DFT results

compound; symmetry; case; functional; remark; result
Y3Pt2Ni; -; thin (110)-oriented layer, parent-cubic {110} orientation, thickness of about 12 Å, with replacement of the outermost platinum by gold; HSE03; doubtful; density of states within about 0.2 eV of the Fermi energy 0.500 states/eV per atom
K3WS4; I-43m, no. 217; -; r²SCAN+SOC; -; density of states within about 0.2 eV of the Fermi energy 0.708 states/eV per atom
Pb2CdSnTe4; P4mm, no. 99; (110) surface plane, d_slab = 15.8 Å; BEEF-vdW; -; density of states within about 0.2 eV of the Fermi energy 0.076 states/eV per atom
MgNi5; Cmmm, no. 65; (010) surface plane, d_slab = 10.7 Å; r²SCAN+rVV10; -; "density of states within about 0.2 eV of the Fermi energy 0.958 states/eV per atom; spin polarization around the Fermi energy -70.39 %; largest single-site spin moment (m_max) 0.796 Bohr magnetons"